zinc blende Al0.67Sc0.33N with Ca on 2.08% of the cation sites and Si on 2.08% of the cation sites, stress-free, one quasi-random Al30Sc16SiCaN48 cell; r2SCAN+rVV10 (remark: the same calculation in HSE06 missed its lab check); theoretical band-gap energy (counting any defect levels) 2.7 eV
polar orthorhombic (Pca21) ZrO2 with Mg on 3.12% of the cation sites, compensating vacancies on 1.56% of the O sites and uncompensated vacancies on 1.56% of the O sites, stress-free, one quasi-random Zr31MgO62 cell; HSE06 on r2SCAN+rVV10 geometries (remark: not checked against measurements); theoretical band-gap energy (counting any defect levels) 2.4 eV
CuInP2S6-type monolayer of AgInP2Se6, polarization down, relaxed from polar initial positions; LDA (remark: not checked against measurements); theoretical band-gap energy 0.9 eV
bilayer of GaSe-type Ga2SSe (S-Ga-Ga-Se from the bottom) on PtSe2 in AbC BccB stacking, stacking written from the bottom layer up, anion sites capitalized, lattice mismatch fully accommodated by strain; HSE06 on r2SCAN+rVV10 geometries (remark: not checked against measurements); theoretical band-gap energy 1.9 eV
polar Pca2₁ ZrO2 containing Lu on 6.25% of cation sites together with compensating O-site vacancies on 1.56% of O sites, (111) film, equibiaxial strain +2%, one SQS realization (Zr30Lu2O63), lowest unconstrained path found for polarization switching in 32 f.u.; HSE06 on r2SCAN+rVV10 geometries; theoretical band-gap energy (at the transition state) 5.2 eV
HfO2:Si,Ce (6.25 and 6.25 cat%, respectively) in the monoclinic P21/c phase, cell and ions relaxed to zero stress, single Hf28Si2Ce2O64 SQS cell; HSE06 on r2SCAN+rVV10 geometries (remark: not checked against measurements); theoretical band-gap energy (counting any defect levels) 4.0 eV
tetragonal (P42/nmc) ZrO2 with Sr on 3.12% of the cation sites, compensating vacancies on 1.56% of the O sites and uncompensated vacancies on 3.12% of the O sites, stress-free, one quasi-random Zr31SrO61 cell; PBEsol (remark: not checked against measurements; the tetragonal cell has distorted in this method); theoretical band-gap energy (counting any defect levels) 1.0 eV
polar Pca2₁ phase of ZrO2 with 6.25 cat.% Sr and 12.5 cat.% Nb, fully relaxed, one Zr26Nb4Sr2O64 SQS, uniform switching through the tetragonal P4_2/nmc structure; HSE06 on r2SCAN+rVV10 geometries (remark: the tetragonal structure is distorted); theoretical band-gap energy (at the transition state) 4.5 eV
wurtzite AlN with Y on 8.33% of the cation sites, (0001) film at -3% biaxial strain, one quasi-random Al44Y4N48 cell, lowest unconstrained path found for polarization reversal in 48 formula units; HSE06 on r2SCAN+rVV10 geometries; theoretical band-gap energy (at the transition state) 4.7 eV
Er:Hf0.5Zr0.5O2 in the antipolar Pbca phase, 6.25 cation% Er, with compensating V_O on 1.56% of O sites, coherent with the (111) plane of the polar phase at -2% biaxial strain, in its own most stable orientation, one SQS supercell (Hf15Zr15Er2O63); LDA (remark: not checked against measurements; 4f levels left out); theoretical band-gap energy (counting any defect levels) 3.4 eV
polar Pca2₁ phase of HfO2 with 6.25 cat.% Sr and 12.5 cat.% Ta, stress-free, single Hf26Ta4Sr2O64 special quasirandom structure, collective polarization reversal through the Pbcm intermediate with oxygen crossing the cation planes; HSE06 on r2SCAN+rVV10 geometries; theoretical band-gap energy (at the transition state) 4.9 eV
polar Pca2₁ phase of ZrO2 with 6.25 cat.% Mg and 6.25 cat.% W, cell and ions relaxed to zero stress, single Zr28Mg2W2O64 SQS cell; HSE06 (remark: not checked against measurements); theoretical band-gap energy (counting any defect levels) 4.2 eV
a (001) superlattice of perovskite BaTiO3 and BaSnO3, 3 and 1 cation planes in turn, stress-free, space group Amm2; DD-PBE0 on r2SCAN+rVV10 geometries (remark: not checked against measurements); theoretical band-gap energy 3.9 eV
pair of In2S3 monolayers isostructural with α-In2Se3 and stacked fourfold side to fourfold side as AcBbA (lower) and BcCaB (upper), out-of-plane pressure of 8 GPa, stacking labeled bottom to top, anions in uppercase; rev-vdW-DF2 (remark: not checked against measurements; a layer's own planes slip at some shifts, so it may keep its form only by symmetry); theoretical band-gap energy 1.0 eV
polar Pca2₁ ZrO2 containing Mg on 6.25% of cation sites together with compensating O-site vacancies on 3.12% of O sites, (001) thin film under +2% biaxial strain, one quasirandom Zr30Mg2O62 supercell; PBEsol (remark: not checked against measurements); theoretical band-gap energy (counting any defect levels) 3.7 eV
layered hexagonal (held flat) AlN with Zn on 12.5% of the cation sites and W on 4.17% of the cation sites, stress-free, one quasi-random Al40Zn6W2N48 cell; HSE06 on r2SCAN+rVV10 geometries (remark: this method missed its lab check); theoretical band-gap energy (counting any defect levels) 1.2 eV
polar Pca2₁ Hf0.75Zr0.25O2 containing Ga on 12.5% of cation sites together with compensating O-site vacancies on 3.12% of O sites, cell and ions relaxed to zero stress, single Hf21Zr7Ga4O62 SQS cell; HSE06 (remark: not checked against measurements; the polar phase is strongly distorted); theoretical band-gap energy (counting any defect levels) 5.6 eV
perovskite SrTiO3 with 6 Sr replaced by Ca and 6 Ti by Zr in a supercell of 8 formula units, one SQS realization, zero-stress geometry, s.g. P1; PBEsol (remark: not checked against measurements); theoretical band-gap energy 3.2 eV
antiparallel bilayer of CdI2-type ZnCl2 on GaS in AbbA CbA stacking, stacking written from the bottom layer up, anion sites capitalized, lattice mismatch fully accommodated by strain; r2SCAN+rVV10 (remark: not checked against measurements); theoretical band-gap energy 2.8 eV
ZrO2 with the monoclinic P21/c structure, C incorporated on 1.56% of anion sites, O-site vacancies (1.56%) providing charge compensation, Zr32CO62 cell at its equilibrium lattice parameters; HSE06 (remark: not checked against measurements); theoretical band-gap energy (counting any defect levels) 3.6 eV
anatase-structured TiO2–SnO2 ordered as a (001) superlattice, fully relaxed I-4m2 cell, repeat of 5 + 1 cation layers; PBEsol (remark: not checked against measurements); theoretical band-gap energy 2.1 eV
layered hexagonal (held flat) AlN with Mg on 16.7% of the cation sites and Si on 16.7% of the cation sites, clamped to the wurtzite phase's (0001) plane at -1% biaxial strain, one quasi-random Al32Mg8Si8N48 cell; HSE06 on r2SCAN+rVV10 geometries (remark: this method missed its lab check); theoretical band-gap energy (counting any defect levels) 4.3 eV
HfO2:S in the polar Pca21 orthorhombic phase, 6.25% anion-site substitution, Hf32O60S4 cell at its equilibrium lattice parameters; LDA (remark: not checked against measurements); theoretical band-gap energy (counting any defect levels) 2.6 eV
Y:ZrO2 in the antipolar Pbca phase, 12.5 cation% Y, with compensating V_O on 3.12% of O sites, coherent with the (001) plane of the polar phase at +2% biaxial strain, in its own most stable orientation, one SQS supercell (Zr28Y4O62); LDA (remark: not checked against measurements); theoretical band-gap energy (counting any defect levels) 3.6 eV